First-principles data

We ran r2SCAN-D4//ωB97X-D3(BJ) on the gas-phase abstraction Rh(EtCp)(chd) + Br → Rh(cyclo[C(CH2CH2)CHCHCHCH])(chd) + HBr (chd: 1,3-cyclohexadiene) (remark: the same calculation in ωB97M-V missed its lab check on transition metals' reaction enthalpies) and found that its reaction enthalpy at 298 K is 34.9 kJ/mol.
We ran r2SCAN+rVV10 on r2SCAN geometries on the recoil ejection of Cu from the surface of Cl/Cu(110) at a coverage of 8.4 atoms/nm² (Cu launched straight out along the surface normal, 7×Cu-Cu + 2×Cu-Cl bonds, 1.82 Å under the highest atom, A = 0.72 nm², T = 0 K) (remark: the same calculation in r2SCAN missed its lab check on differences between elements' cohesive energies) and found that its frozen-atom removal energy (to take neutral Cu far away with every atom frozen) is 4.78 eV.
We ran r2SCAN+rVV10 on the band of the N-C stretch of CH2 bonded to C and N (mixed with the N-C stretch of CH3 bonded to N; one mode per cell) at the reacting site after the step Si-H* + Hf(NEtMe)4 → Si-NEtMe* + HfH(NEtMe)3 on Si(100)-(2×1)-H phase with all dimers doubly occupied as H–Si–Si–H (1.2 nm² surface cell) (remark: the product may have lower forms) and found that its mean length of the stretching bonds is 1.460 Å, its Cartesian force constant between the bond's two atoms (along the bond) is 18.3 eV/Å² and its share of the named motion in the band is 43 %.
We ran RPBE//rev-vdW-DF2 on SiH3SiH2 adsorbed on Si-terminated tetragonal MoSi2(112) precovered with 16.9 F per nm² (1.24 nm² cell) (remark: the same calculation in rev-vdW-DF2 missed its lab check on clean surfaces; the surface itself rearranges; the layer rearranges into a higher form than its reference, and a lower one may exist; the layer has a lower arrangement that the search missed; may include a further rebuilding of the surface) and found that its formation energy (against SiH4(g) and H2(g)) is 1.45 eV and its change in adsorption energy from the clean surface (positive if weaker) is 1.82 eV.
We ran r2SCAN ΔSCF on r2SCAN+rVV10 geometries on a C atom (bonded to 2 H, N and C; one of 3 alike) of intact adsorbed NEt3 on bare Co(0001) surface (surface coverage 1.19 nm⁻²) (remark: not checked against measurements; the hole is probably overscreened in this small cell) and found that its core-level C 1s binding-energy shift (relative to C bonded to 2 H, N and C in gaseous NEt3, after adding the adsorbate-free surface's work function) is -0.14 eV and its final-state (screening) part of the C 1s shift (relative to C bonded to 2 H, N and C in gaseous NEt3, after adding the adsorbate-free surface's work function) is -1.93 eV.
When a single Pd adatom at a close-packed step on the Ta(110) surface is calculated with GGA-PBEsol, the distance to the nearest Ta atom (at the step's foot) is 2.53 Å, the Bader charge (at the step's foot) is -0.85 e and the magnitude of its Hirshfeld spin moment (at the step's foot) is 0.00 μB.
When diffusion of the pair of substitutional Cu and a vacancy on Al sites along the Σ11 (113)[1-10] symmetric tilt grain boundary in L12 Al3Sc is calculated with RPBE (remark: not checked against measurements; a lower path may exist), the migration barrier (along [1-10]) is 0.76 eV, the migration barrier (along [33-2]) is 1.16 eV, the migration barrier in the easiest direction minus the bulk's is -0.25 eV and the migration barrier in the easiest direction minus the bulk's, plus the segregation energy is -0.07 eV.
We ran ωB97M-V//r2SCAN+rVV10 on the ligand transfer F* + GaCl3 → Cl* + GaFCl2, which hands Cl to a top Al atom (originally bonded to 3 O and 3 F) on fluorinated α-Al2O3(0001), with 15.3 F per nm² (1.37 nm² cell) (remark: not checked against measurements; a surface atom is also pulled from its site) and found that its reaction energy (from the separated reactants to the adsorbed products, before desorption) is 1.52 eV.